Computed values

## aqueous conversion of [La(C2H7O7P2)(H2O)7]²⁺ (capped square antiprismatic, singlet, ligand bound by 2 phosphoryl O, protonated at alcohol O and phosphoryl O ×3) to [La(C2H7O7P2)(H2O)6]²⁺ (dodecahedral, singlet, ligand bound by 2 phosphoryl O, protonated at alcohol O and phosphoryl O ×3), balanced by liquid water; ligand, in any protonation state: 1-hydroxyethane-1,1-diphosphonate
r2SCAN-D4/SMD//B3LYP-D4 with no outer waters results
remark: not checked against measurements
standard Gibbs free energy change at 25 °C: 10.3 kJ mol⁻¹

## clean m-ZrO2(-111), surface Zr atom (bonded to 6 O, and to O and C of the adsorbate; 0.9 Å below the adsorbate-free surface's top heavy atom) beside intact adsorbed CO2, adsorption density 0.75 nm⁻²
r2SCAN ΔSCF on r2SCAN+rVV10 geometries results
remark: its lab check passed, but had no case like this; less sure for a transition metal in a compound
Zr 3d5/2 relative binding energy (substrate line set to zero): 0.24 eV
initial-state term of ΔEB(Zr 3d5/2) relative to the substrate line: 0.16 eV
Zr 3d5/2 core-level shift from the substrate line (final-state part only): 0.08 eV

## gaseous Mn(OH)(acac), name: (acetylacetonato)(hydroxo)manganese
G0W0@ωB97X-D3(BJ)//ωB97X-D3(BJ) results
remark: not checked against measurements
IE of occupied level 13, numbered from the top with degenerate levels merged: 12.5 eV
IE of occupied level 14, numbered from the top with degenerate levels merged: 12.6 eV
IE of occupied level 15, numbered from the top with degenerate levels merged: 13.1 eV
IE of occupied level 16, numbered from the top with degenerate levels merged: 13.3 eV
IE of occupied level 17, numbered from the top with degenerate levels merged: 13.5 eV
IE of occupied level 18, numbered from the top with degenerate levels merged: 13.9 eV

## wurtzite-structure ZnS with 4.17% of its cation sites occupied by Mg, zero pressure, one Zn46Mg2S48 SQS
DFT (PBEsol) results
remark: not checked against measurements
a lattice parameter: 3.792 angstrom
c lattice parameter: 6.220 angstrom

## amorphous In-Ga oxide (In:Ga = 1:2), O atom (bonded to 1 In and 1 Ga; 2.70 Å from the defect) at interstitial H (charge -1; as a hydroxyl; nearest metals Ga at 2.4 Å, Ga at 2.5 Å, Ga at 2.6 Å, Ga at 2.6 Å and In at 2.8 Å)
DFT (r2SCAN) results
remark: such values missed their lab check; a learned potential made the glass; metals trap two of the electrons, and in HSE06 such forms are almost never as stable as charge +1; includes a lasting rearrangement of the glass
¹⁷O C_Q: -7.01 MHz
EFG tensor asymmetry: 0.31

## Zr-doped Σ7 (321)[-111] symmetric tilt grain boundary in fcc Cu, solute at the Cu site with the most free volume, 1 atom per 0.96 nm²
DFT (r2SCAN) results
remark: this method missed its lab check
segregation energy ΔE_seg from a bulk Cu substitutional site (negative if bound): -1.26 eV

## C2/m β-Ga2O3 with 8.33% Ta-for-Ga substitution (3.2×10²¹ dopants per cm³), periodically repeated neutral dopants, site with 6 O neighbors and point symmetry m, r2SCAN lattice constants of the pristine host, no SOC
LAK on r2SCAN geometries results
remark: not checked against measurements; dopant states pin the Fermi level, so the carrier count is an estimate
change in VBM energy due to doping, with the host atom cores as reference: -0.150 eV
Bloch spectral weight of the VB edge: 93 %
tantalum character of the valence band edge: 0.2 %
Ev(minority spin) − Ev(majority spin): 0.007 eV
ΔE_CBM (doped minus undoped, host cores aligned): 0.043 eV
remaining spectral weight at the bottom of the conduction band: 69 %

## bare Ir(111) surface, band of the antisymmetric deformation of CH3 bonded to Al and Ir (the lower in wavenumber of 2 such; one mode per cell) at the reacting site before the step Cl* + AlMe2* → AlMe2Cl (earlier: AlMe2Cl monomer dissociates at its bond to Cl), cell area 1.0 nm²
r2SCAN+rVV10 results
remark: not checked against measurements
IR intensity per cell with the field normal to the surface: 0.0 km/mol